{"formula": "fcc Ag", "case": "(111) surface, thickness t = 9.6 Å", "xc": "r2SCAN+rVV10", "density of states within about 0.2 eV of the Fermi energy [states/eV per atom]": 0.295}
{"formula": "AlGa₂Sb₃", "sg": "P3m1", "case": "(112̄0) surface, thickness t = 6.6 Å", "xc": "HSE06@PBE", "calculated band gap E_g [eV]": 0.59}
{"formula": "N₃Ti₂Zr", "sg": "P3̄m1", "case": "neutral native nitrogen interstitial (Nᵢ), supercell size: 24 atoms, reference: pure elements", "xc": "SevenNet-0 (machine-learned potential)", "defect formation energy [eV]": 2.54}
{"formula": "In₂N₃Zr", "sg": "Immm", "xc": "MACE-MPA-0 (machine-learned potential)", "average volume per atom [Å³ per atom]": 13.2}